Computed values

La2YScO6 [P1] | DFT (r2SCAN) | atomic volume 15.7 A^3/atom
Mg3Hf2TiIr3Al3 [Imm2], -0.75% biaxial strain in the (001) plane | DFT (r2SCAN) (remark: without LO-TO splitting) | ω_max(Γ) 392 1/cm